formula; space group; system; functional; remark; result
non-crystalline Si3N4 with 4.3 surface NH2 and 4.3 surface NH per square nanometer; -; "reaction N-H* + Ru(tmm)(CO)3 → N-Ru(CO)3(tmm·H)* (Ru(tmm)(CO)3 = tricarbonyl(trimethylenemethane)ruthenium) at a full inhibitor layer of benzenethiol (bound by PhSH + NH2* → C6H5S* + NH3; 3.4 per nm²), less one molecule per cell,, A = 1.16 nm², P = 10 Pa"; transition-state theory on optB88-vdW//r²SCAN+rVV10; "not checked against measurements; its edge-sharing tetrahedra may be unusually reactive; one patch of a glass that a learned potential made; the slab has a lower form; with estimated vibrations"; "Arrhenius activation energy of the reaction from the adsorbed state at 250 °C 1.37 eV; log10 of the rate constant from the adsorbed state in s⁻¹ at 250 °C -0.1; log10 of the backward rate constant (s⁻¹) at 250 °C 5.3; log10 of forward reaction events per site per second at 250 °C, disregarding the reverse reaction -7.8"
the gas-phase dissociative ionization e⁻ + BCl(OH) → B(OH) + Cl⁺ + 2 e⁻; -; -; CCSD(T)//ωB97X-D3(BJ); not checked against measurements; thermochemical threshold at 0 K 15.90 eV
first transition state in the aqueous cleavage of the Si-N bond of Si(OH)3-NHSiH3 (a cluster model of silicon nitride) by water (helped by H2PO4⁻); -; "3 further explicit waters, etchant at 1 mol/L, associative path; at this point: Si-O forms"; B3LYP-D4/C-PCM; -; "Si–N distance to the leaving group 1.901 Å; modulus of the imaginary frequency ωi 157 1/cm; silicon–oxygen separation along the forming bond 2.272 Å; ∠(incoming group···central atom–leaving group) 175 degrees"
pristine Cu(111); -; ordered monolayer of the thiol C12H26S (R-SH → RS* + ½ H2, R = dodecyl), molecules packed at 3.64 per nm², 1 to a cell; rev-vdW-DF2; "not checked against measurements; without the metal adatoms that real thiolates bind"; "monolayer formation energy per molecule from the uncoated substrate and the vapor (negative values favorable) -2.07 eV; area-normalized reaction energy with respect to the uncoated substrate and the vapor (negative values favorable) -7.6 eV/nm²"
orthorhombic Zr-Ga compound ZrGa2; Cmmm, No. 65; after r2SCAN structural relaxation, unit cell with a < c < b; HSE06; -; "ballistic conductance per unit area across the (001) plane 0.310 ×10¹⁵ S/m²; ballistic conductance per unit area across the (100) plane 0.465 ×10¹⁵ S/m²; ballistic conductance per unit area across the (010) plane 0.416 ×10¹⁵ S/m²; ballistic conductance per unit area across the (110) plane 0.466 ×10¹⁵ S/m²; ballistic conductance per unit area across the (101) plane 0.420 ×10¹⁵ S/m²; ballistic conductance per unit area across the (011) plane 0.325 ×10¹⁵ S/m²"
amorphous In-Zn oxide (In:Zn = 1:2); -; "In atom (neighbours O at 2.06, 2.11, 2.14, 2.17 and 2.20 Å; nearest metal Zn at 2.99 Å; 2.36 Å from the defect) at an O vacancy (charge +2; the missing O was bonded to 3 In and 2 Zn; nearest metals Zn at 2.2 Å, In at 2.4 Å, In at 2.4 Å, Zn at 2.4 Å and In at 2.6 Å)"; r²SCAN; "such values missed their lab check, which had only other elements; a learned potential made the glass"; "¹¹⁵In quadrupolar coupling constant C_Q 232 MHz; quadrupolar asymmetry 0.84"
Sc adatom on a CrB-type ScSi(001) surface terminated by both Sc and Si atoms; -; unreconstructed surface; r²SCAN; "not checked against measurements; may include the magnetism of the slab's underside; uses lower magnetic states in which it wasn't relaxed"; effective formation energy E_f,eff at T = 300 °C, referenced to the stoichiometric bulk 1.51 eV
low-density non-crystalline InGaZnO4 (mass density 4.75 g/cm³); -; O atom (neighbours Zn at 1.86 Å (which has 3 O), Zn at 1.93 Å (4 O), In at 2.05 Å (5 O)), defect-free, melt-quenched sample 1, broadened by 1 eV, energy scale aligned to the experimental peak of ZnO; r²SCAN with half a core hole; "such values missed their lab check; a learned potential made the glass"; "oxygen K-edge photoabsorption onset (defined by σ reaching 0.25 Mb) 531.51 eV; centre of gravity of the oxygen K-edge X-ray absorption spectrum over 528–548 eV 538.61 eV; location of the 1st of 3 maxima in the O K-edge absorption cross-section 533.7 eV; hν at the 2nd of 3 O K-edge absorption maxima 537.4 eV; O K-edge XANES peak position (peak 3 of 3) 542.9 eV"
Ti:ZrO2 in the antipolar Pbca phase, 6.25 cation% Ti; -; εxx = εyy = +1% referred to the polar phase's (111) plane, this phase's own lowest-energy orientation, one SQS realization, Zr30Ti2O64; LDA; not checked against measurements; "smallest pseudocubic lattice constant 4.995 Å; intermediate pseudo-cubic cell parameter 5.034 Å; maximum pseudocubic lattice parameter 5.219 Å"
wurtzite-type AlN with beryllium substituted on 12.5% and germanium on 12.5% of the cation sites; -; fully relaxed, single Al36Be6Ge6N48 SQS; r²SCAN+rVV10; -; longitudinal sound velocity v33^D 10.44 km s⁻¹
gas-phase ligand exchange between Ir(acac)(CO)2 and SiH2I2 forming IrI(CO)2 and SiH2IOC(CH3)(CHC(CH3)(O)); -; acac: acetylacetonate; ωB97M-V//ωB97X-D3(BJ); not checked against measurements; ΔHTS (298 K, singlet, step 2 of 2, vs. separated reactants) 60.8 kJ/mol
Ir(111), with a quarter layer of O in fcc hollows (2×2); -; intact adsorbed MgCp2, coverage 0.98 per nm²; r²SCAN on r²SCAN+rVV10 geometries; partly dissociated, with a bond stretched by over 18%; work function Φ of the adsorbate/substrate system 4.11 eV
bare Mo(110) surface; -; "reaction [C4H7O]* + Mo(CO)6 → [C4H7O]Mo(CO)5* + CO at a full inhibitor layer of butanal (bound by butanal → C4H7O* + ½ H2; 5.9 per nm²), A = 1.54 nm², P = 10 Pa"; transition-state theory on rev-vdW-DF2//r²SCAN+rVV10; "not checked against measurements; from a constrained structure, not a true saddle; the final products' energy is unknown; with estimated vibrations"; "log10 of net reaction events per site per second at 150 °C, disregarding competing reactions -47.5; log10 of net reaction events per site per second at 250 °C, disregarding competing reactions -39.1; log10 of net reaction events per site per second at 350 °C, disregarding competing reactions -33.4"
InP (F-43m) with Se on 6.25% of the P sites (1.2×10²¹ cm⁻³); -; periodic array of neutral dopants, at the undoped r2SCAN+rVV10 lattice; r²SCAN; not checked against measurements; SOC-induced change in EF − E_CBM (undoped host, rigid-band approximation, same electron concentration) -0.002 eV
bare TiN (100) substrate; -; N atom (bonded to H and 2 C) of intact adsorbed imidazole, adsorbed at a surface density of 0.86 × 10¹⁴ per cm²; r²SCAN ΔSCF on r²SCAN+rVV10 geometries; "not checked against measurements; the hole is probably overscreened in this small cell; a charge-transfer final state, so the main line may lie higher"; "core-level N 1s binding-energy shift (relative to N bonded to H and 2 C in gaseous imidazole, after adding the adsorbate-free surface's work function) -2.06 eV; final-state (screening) part of the N 1s shift (relative to N bonded to H and 2 C in gaseous imidazole, after adding the adsorbate-free surface's work function) -3.24 eV"
AbA BcB-stacked WSe2 bilayer at 0° twist; -; compressive normal stress of 2 GPa across the layers, letters run bottom to top, capital letters denote anions; HSE06 on r²SCAN+rVV10 geometries; not checked against measurements; "VBM at Γ relative to the vacuum level above -5.298 eV; fraction of the VBM state localized on layer 1 from the bottom 46 %; fraction of the VBM state localized on layer 2 from the bottom 54 %; E_CBM at K w.r.t. the vacuum above the top surface -3.559 eV; proportion of the conduction-band-edge state localised in layer 1 from the bottom 100 %; proportion of the conduction-band-edge state localised in layer 2 from the bottom 0.00 %"
bare Ru(0001); -; reaction SiH4 → SiH3* + H*, 1.01 nm² cell, gas at 10 Pa; transition-state theory on optB88-vdW//r²SCAN+rVV10; "r2SCAN+rVV10 missed its lab check on sticking probabilities; a lower, reacted state exists; an upper limit; no saddle was found"; log10 of the reaction probability per impingement at T = 250 °C 0.0
4H-SiC; -; iron dopant on a carbon site (Fe_{C}), substitutional site 2a, coordination number 4 with Si ligands, mean bond length at the site 1.89 Å; DD-RSH-CAM; this method missed its lab check on levels; "zero-phonon line energy E_ZPL for capture of an electron by the defect with charge +2 1.76 eV; lattice relaxation energy for electron capture by the +2 charge state 0.41 eV; avg. phonon energy (e⁻ capture at q = +2) 66 meV; HR factor S, lower limit (e⁻ capture, charge state +2) 6.2; classical barrier for electron capture by multiphonon emission at a center of charge +2 1.11 eV; peak emission energy Eem for electron capture at charge +2 (if radiative) 1.35 eV"
tBuCOOH adsorbed on hydroxylated monoclinic ZrO2(-111), with 4.5 bridging OH per nm²; -; coverage 0.75 × 10¹⁴ cm⁻², molecular state; r²SCAN+rVV10; at best metastable, as a reacted form is lower in r2SCAN+rVV10; "shortest bond from adsorbate O to surface Zr 2.27 Å; minimum H···O distance of the O–H···O hydrogen bonds donated by the adsorbate 1.53 Å; maximum adsorption-induced O–H bond length change 0.067 Å; maximum adsorption-induced C–O bond length change -0.056 Å; largest change in C-C bond length on adsorption 0.011 Å"
bare InP (110) substrate; -; O atom (bonded to H and C) of intact adsorbed acetic acid, adsorbed at a surface density of 0.68 × 10¹⁴ per cm²; r²SCAN ΔSCF on r²SCAN+rVV10 geometries; "not checked against measurements; less sure, as electrons probably drifted into a level that the hole pulls down"; "O 1s core-electron binding energy shift (ΔCEBE) relative to the O with bonded neighbours H and C in AcOH vapour -1.36 eV; final-state (screening) part of the O 1s shift (relative to O bonded to H and C in gaseous AcOH) -2.28 eV"
elementary step N(CH3)3* + * → CH3N(CH2)CH3* + H* on Co(0001); -; -; rev-vdW-DF2; this method missed its lab check; "activation energy (Ea) relative to the adsorbed reactant state 0.84 eV; saddle-point energy with respect to the gaseous reactant -0.18 eV"
bare GaN (10-10) substrate; -; "C atom (in CH3; bonded to 3 H, and to Ga of the surface) of reacted SiMe3(NMe2) (split into C4H12NSi (on Ga and N) and CH3 (on Ga)), adsorbed at a surface density of 1.01 × 10¹⁴ per cm²"; HSE06 ΔSCF on r²SCAN+rVV10 geometries; "not checked against measurements; other products may be lower"; C 1s binding energy shift vs. C bound to 3 H and Si in gas-phase DMATMS -1.08 eV
amorphous phase of In-Ga-Zn-O with 2:1:1 cation stoichiometry; -; O atom (bonded to 2 In, 1 Ga and 1 Zn at 1.85 to 2.46 Å), melt-quench model no. 6, without defects; LAK on r²SCAN geometries; "such values missed their lab check; a learned potential made the glass"; NQCC C_Q for ¹⁷O -1.97 MHz
EtNH2 adsorbed on fluorinated monoclinic HfO2(-111), with 18.3 F per nm²; -; coverage 0.76 × 10¹⁴ cm⁻², molecular state; r²SCAN+rVV10; "the surface is metastable, as it has a lower form; a bond of the surface opens"; "Bader charge on the adsorbate (net, positive for electron loss) 0.16 e; vacuum level shift ΔE_vac due to adsorption -0.70 eV"
hexagonal Ge; P6_3/mmc, No. 194; B substituting for Ge at the I3-type (T2) stacking fault on the (0001) plane, q = -1, with respect to the same defect in the bulk; r²SCAN (VASP); not checked against measurements; "E_seg (hexagonal stacking, 1.2 Å from the fault midplane) -0.012 eV; segregation energy in a cubic-stacked layer 2.1 Å from the fault centre -0.061 eV; segregation energy in a cubic-stacked layer 4.5 Å from the fault centre -0.063 eV; E_seg (hexagonal stacking, 5.3 Å from the fault midplane) -0.013 eV; E_seg (hexagonal stacking, 11.1 Å from the fault midplane) 0.001 eV"
Si(100)-2×1 with both atoms of every dimer capped by a single H; -; reaction Si-H* + Ir(acac)3 → Si-Ir(acac)2* + Hacac (ligand exchange on a hydrogen-ended surface), periodic surface cell, 1.18 nm²; rev-vdW-DF2//r²SCAN+rVV10; "not checked against measurements; crowded by its periodic images"; "activation barrier from the adsorbed state 1.84 eV; backward barrier from the adsorbed products 1.39 eV; ΔE‡_overall, largest rise from any state to a subsequent one, desorption step included 1.84 eV"
gaseous IF5; -; name: iodine pentafluoride; binary-encounter-Bethe (BEB) theory on Hartree-Fock orbitals with an ωB97M-V threshold; not checked against measurements; "total electron-impact ionization cross section at the peak 7.80 Å²; position of the maximum in the electron ionisation cross-section 121 eV"
Al(111) with a terrace H coverage of 0.9 nm⁻²; -; etch step *Al + *H → AlH(g) (the Al is an adatom, and takes H from the terrace), 1.10 nm^2 surface supercell; r²SCAN+rVV10; -; ZPE correction to ΔEr to the separated products -0.06 eV
Fe3C-type Pt3Si; -; DFT-r2SCAN optimised structure, c0 < a0 < b0; PBEsol; -; ⟨vF⟩ 4.52 ×10⁵ m/s
SiH2N(CH3)2(ads) → N(CH3)2(ads) + SiH2(ads) on ZrSi2(021) (Si termination, axis order c < a < b); -; -; rev-vdW-DF2; not checked against measurements; surface reaction energy ΔE, each adsorbate in its own cell -0.66 eV
the gas-phase reaction TiCp2Cl2 + HF → TiCp2FCl + HCl; -; -; CCSD(T)//PBE0-D3(BJ); not checked against measurements; reaction enthalpy ΔHr at T = 298 K -1.8 kJ/mol
one Ne atom on free-standing monolayer 1H-MoS2 with one Mo vacancy; -; -; transition-state theory on RPBE-D3(0) on r²SCAN+rVV10 geometries; "not checked against measurements; rough, by a factor of ten or more; no tunnelling"; "log10(k/s⁻¹) for crossing the permeation barrier, per pore, from the gas at 1 bar and 25 °C -39.5; log10(k/s⁻¹) for crossing the permeation barrier, per pore, from the gas at 1 bar and 400 °C -14.0"